First-principles data

| Crystal | Case | Theory | Remark | Segregation energy with respect to the interstitial solute in bulk Cu (negative if bound) [eV] |
|---|---|---|---|---|
| H segregated at the Σ3 (111)[1-10] symmetric tilt grain boundary in fcc Cu | most stable interstitial site, one solute atom per 0.66 nm² | r2SCAN | this method missed its lab check | -0.01 |